Simulation summary

| crystal | symmetry | functional | remark | result |
|---|---|---|---|---|
| Sr2RuRh3Si4 | P-4m2 | DFT (r2SCAN) | - | modulus of rigidity 70.5 GPa; Young's modulus E 168 GPa; ν 0.19; volumetric mass density 6.41 g/cm³; inverse volume compressibility 76.8 GPa; universal anisotropy index A^U 1.2 |
| TiTa2O6 | C2/m | r2SCAN+U | - | electron mass 18° off the c-axis 0.78 m₀; electron effective mass m* along a direction tilted 18° from the reciprocal axis a* 1.8 m₀; electron effective mass along b 2.1 m₀ |
| RbNaTcCl6 | P-31c | r2SCAN+rVV10 | - | valence-band hole effective mass within the ab plane 5.7 m₀; hole effective mass along the c axis 7.8 m₀ |
| LaTiTa3O11 | C2 | r2SCAN shifted to the HSE06 gap | - | photon energy at which the direct absorption coefficient reaches 1 μm⁻¹ 4.67 eV; calculated absorption onset relative to the band gap 0.10 eV; photon energy at which the direct absorption coefficient reaches 10 μm⁻¹ 4.90 eV; α_dir(589 nm) 0.00 per μm; limiting efficiency of a 0.5-micrometre-thick solar cell based on the direct absorption spectrum 0.0 % |
| Ag3(NO3)2(N3) | Cmc2_1 | DFT (r2SCAN) | - | ⟨V_Bader⟩(Ag) 18.9 Å³; ⟨V_Bader⟩(N) 8.7 Å³; ⟨V_Bader⟩(O) 13.1 Å³ |
| La2Co3IrAs4 | P-4m2 | DFT (r2SCAN) | - | unscreened plasma frequency 2.44 eV; root mean square (RMS) electron velocity on the Fermi surface 2.88 ×10⁵ m/s; ρ·λ 27.5 ×10⁻¹⁶ Ω m²; smallest intraband plasma frequency 1.93 eV; largest principal value of ωp 2.65 eV; ρ × λ (best axis) 24.1 ×10⁻¹⁶ Ω m² |
| CsMgVO4 | P21/m | DFT (r2SCAN) | - | energy above the convex hull 35 meV/atom; cohesive energy per atom 5.29 eV/atom; volumetric mass density 3.18 g/cm³ |
| Cu2ZnO4 | P3m1 | hybrid DFT (HSE06) | - | calculated VBM–CBM gap 0.13 eV |
| Y8GaP3Te4 | R-3m | r2SCAN+rVV10 | - | ⟨ε2^inter⟩ (800–2500 nm) 9.6 |
| KHgRuBr6 | P312 | r2SCAN+rVV10 | - | density-of-states mass of conduction electrons 2.7 m₀; conduction band effective density of states Nc at 300 K 1.1e+20 per cm³; separation between the lowest conduction band and the next one of the same spin 1.33 eV; effective hole mass 5.7 m₀; valence band DOS mass 6.2 m₀; effective density of states at the valence band edge at 300 K 3.9e+20 per cm³ |
| SrReON2 | P1 | DFT (r2SCAN) | - | shortest Re–N distance 1.81 Å; shortest Re–O distance 2.02 Å; shortest Sr–O distance 2.61 Å; shortest Sr–N distance 2.69 Å |
| ZrPtSb | Pnma | DFT (r2SCAN) | - | average Zr Bader charge 1.59 e; average Pt Bader charge -1.46 e; average Sb Bader charge -0.13 e |
| Hf2Zr2Ti3 | C2/m | DFT (r2SCAN) | - | reflectivity (450 nm) 56 %; reflectivity (550 nm) 56 %; reflectivity (633 nm) 61 %; reflectivity (650 nm) 61 % |
| LaCu4Zn | F-43m | DFT (r2SCAN) | - | reflectivity (450 nm) 55 %; reflectivity (550 nm) 62 %; reflectivity (633 nm) 61 %; reflectivity (650 nm) 61 % |
| Ca5In2As6 | Pbam | r2SCAN+rVV10 | - | elastic stiffness constant C44 32.0 GPa; elastic stiffness constant C55 25.6 GPa; elastic stiffness constant C66 38.6 GPa |
| Mg7Ag12Ga | R3m | DFT (r2SCAN) | - | density of electronic states at εF 0.26 per eV per atom |
| Nd7AsBr12 | R-3 | r2SCAN+rVV10 | - | bulk resistivity times mean free path along the axis where the product is largest 439 ×10⁻¹⁶ Ω m² |
| ordered Zr0.5Ti0.5NiGe2 | P4mm | DFT (r2SCAN) | - | saturation magnetization 0.11 T; spin polarization at EF 14 % |
| BaCaCuF6 | Imma | r2SCAN+U | - | modulus of the calcium nuclear quadrupole coupling e²Qq/h 3.38 MHz; highest Ca NQR frequency 0.656 MHz; zz component of the Cu electric-field-gradient tensor in its principal axis system -26.3 ×10²¹ V/m²; EFG asymmetry parameter η at the Cu site 0.01; modulus of the copper nuclear quadrupole coupling e²Qq/h 140 MHz; highest Cu NQR frequency 69.9 MHz |
| Ca2SnIrO6 | P2_1/c | DFT (r2SCAN) | - | electron band mass 11.00 m₀ |
| AcSbS3 | P2_1/m | r2SCAN+rVV10 | - | 3p orbital population per S atom (occupied states) 4.6; occupied S 3p band center relative to the valence band maximum -1.95 eV |
| Zr4NbRh3 | P4/mmm | DFT (r2SCAN) | - | 4d orbital population per Zr atom (occupied states) 2.9; EF-referenced center of mass of the occupied Zr 4d partial DOS -2.51 eV; 4d orbital population per Nb atom (occupied states) 4.4; EF-referenced center of mass of the occupied Nb 4d partial DOS -1.46 eV; 4d orbital population per Rh atom (occupied states) 8.3; EF-referenced center of mass of the occupied Rh 4d partial DOS -3.17 eV |
| lead-tin yellow type I (Pb2SnO4) | P4_2/mbc | DFT (r2SCAN) | - | B/G 3.85; longitudinal sound velocity 3.11 km s⁻¹; shear sound velocity 1.37 km s⁻¹; mean acoustic wave velocity 1.54 km s⁻¹; TD 177 K; κL,min 0.48 W/m-K |
| Rh3VS4 | P-43m | DFT (r2SCAN) | - | 4d orbital population per Rh atom (occupied states) 8.1; EF-referenced center of mass of the occupied Rh 4d partial DOS -2.83 eV; 3d orbital population per V atom (occupied states) 4.1; EF-referenced center of mass of the occupied V 3d partial DOS -2.76 eV; 3p orbital population per S atom (occupied states) 4.3; EF-referenced center of mass of the occupied S 3p partial DOS -5.06 eV |
| BaPdAg2 | Cmcm | DFT (r2SCAN) | - | zz component of the Ba electric-field-gradient tensor in its principal axis system 8.67 ×10²¹ V/m²; EFG asymmetry parameter η at the Ba site 0.80; modulus of the barium nuclear quadrupole coupling e²Qq/h 49.5 MHz; highest Ba NQR frequency 27.2 MHz; zz component of the Pd electric-field-gradient tensor in its principal axis system 10.4 ×10²¹ V/m²; EFG asymmetry parameter η at the Pd site 0.15 |
| ordered Hf0.5Zr0.5Cr2 | F222 | DFT (r2SCAN) | metallic, and in good metals electrons carry most of the heat | B/G 1.13; longitudinal sound velocity 4.32 km s⁻¹; shear sound velocity 2.75 km s⁻¹; mean acoustic wave velocity 3.02 km s⁻¹; TD 356 K; κL,min 0.85 W/m-K |
| Cs3Ca2PaSe6 | C2/m | hybrid DFT (HSE06) | - | calculated VBM–CBM gap 3.03 eV |
| CsAcCdTe3 | Cmcm | r2SCAN+rVV10 | - | zz component of the Cs electric-field-gradient tensor in its principal axis system -0.65 ×10²¹ V/m²; EFG asymmetry parameter η at the Cs site 0.14; modulus of the cesium nuclear quadrupole coupling e²Qq/h 0.054 MHz; highest Cs NQR frequency 0.012 MHz; zz component of the Cd electric-field-gradient tensor in its principal axis system -6.83 ×10²¹ V/m²; EFG asymmetry parameter η at the Cd site 0.22 |
| La4As2O3S6 | Iba2 | r2SCAN shifted to the HSE06 gap | - | long-wavelength limit of the optical refractive index n∞ 2.34; high-frequency dielectric constant ε∞ 5.48; 589 nm refractive index 2.46; static electronic birefringence 0.047; Δn at 589 nm 0.055; Abbe's number 15 |
| ordered MnSb0.5As0.5 | P-6m2 | DFT (r2SCAN) | - | zz component of the Mn electric-field-gradient tensor in its principal axis system -2.20 ×10²¹ V/m²; EFG asymmetry parameter η at the Mn site 0.00; modulus of the manganese nuclear quadrupole coupling e²Qq/h 17.6 MHz; highest Mn NQR frequency 5.27 MHz; zz component of the Sb electric-field-gradient tensor in its principal axis system 0.97 ×10²¹ V/m²; EFG asymmetry parameter η at the Sb site 0.00 |
| NaI2 | C2/c | r2SCAN+rVV10 | - | 5p orbital population per I atom (occupied states) 5.3; EF-referenced center of mass of the occupied I 5p partial DOS -2.50 eV |
| Sb2SiTe4 | R-3m | r2SCAN+rVV10 | - | elastic stiffness constant C11 87.4 GPa; elastic stiffness constant C12 16.9 GPa; elastic stiffness constant C13 18.8 GPa; elastic stiffness constant C33 39.7 GPa; elastic stiffness constant C44 25.4 GPa; elastic stiffness constant C14 12.0 GPa |